DFT results

r²SCAN+rVV10 predicts that acetylacetone (enol) adsorbed on bare cubic TaN(100), distorted (coverage 0.65 per nm², intact) (remark: the thin slab distorts; the surface is metastable, as it has a lower form; at best metastable, as a reacted form is lower in r2SCAN+rVV10) has a closest bonding distance of adsorbate C to surface Ta of 2.31 angstrom, a closest bonding distance of adsorbate O to surface Ta of 2.08 angstrom, a maximum change in C–O bond length upon adsorption of 0.217 angstrom, a largest change in carbon-carbon bond length on adsorption of 0.118 angstrom and a maximum change in O–H bond length upon adsorption of -0.052 angstrom.